{"formula": "an adatom of Al on free-standing monolayer 1T-ZrSe2", "xc": "r2SCAN+rVV10", "remark": "depends on the cell's size; not checked against measurements", "binding energy of the free neutral atom to the sheet (positive if bound) [eV]": 2.64}
{"formula": "Sb adatom on free-standing monolayer 2H-WS2", "xc": "HSE", "remark": "not checked against measurements", "binding energy of the free neutral atom to the sheet (positive if bound) [eV]": 0.03}
{"formula": "Au adatom on free-standing monolayer 2H-WSe2", "xc": "HSE", "remark": "not checked against measurements", "binding energy of the free neutral atom to the sheet (positive if bound) [eV]": 0.41}
{"formula": "interstitial vanadium inside the layer in free-standing monolayer 2H-MoS2", "xc": "r2SCAN+rVV10", "remark": "the same atoms are lower as another defect; not checked against measurements", "binding energy of the free neutral atom to the sheet (positive if bound) [eV]": 1.44}
{"formula": "K adatom on a freestanding GaS monolayer", "xc": "HSE", "remark": "not checked against measurements", "binding energy of the free neutral atom to the sheet (positive if bound) [eV]": 1.03}
{"formula": "one O adatom on unsupported pentagonal single-layer PdS2", "xc": "HSE", "remark": "not checked against measurements", "binding energy of the free neutral atom to the sheet (positive if bound) [eV]": 3.54}
{"formula": "an adatom of Co on free-standing monolayer 2H-MoSe2", "xc": "r2SCAN+rVV10", "remark": "not checked against measurements", "binding energy of the free neutral atom to the sheet (positive if bound) [eV]": 2.01}
{"formula": "P adatom on free-standing monolayer 2H-MoTe2", "xc": "rev-vdW-DF2", "remark": "not checked against measurements", "binding energy of the free neutral atom to the sheet (positive if bound) [eV]": 0.82}